{"formula": "tetragonal TiNbCuAl5", "sg": "P4/mmm", "case": "(001) in-plane biaxial strain of +2%", "xc": "GGA-PBEsol", "volume [Å³ per atom]": 15.8}